Computed values

Formula; Space group; Functional; Specific heat capacity at constant volume cV (T = 298 K) [J g⁻¹ K⁻¹]
LiIO4; P21/c; r²SCAN; 0.571
alumina; No. 61; r²SCAN; 0.773